Simulation summary

At the MACE-MPA-0 (machine-learned potential) level, TiPtSeSTe2 (P1, triclinic) (remark: doubtful: it includes the strain energy of another functional's geometry) shows a ΔH_mix relative to TiPtSe2Te2 (Cm) and TiPtS2Te2 (Cm) of 2.972 meV/atom.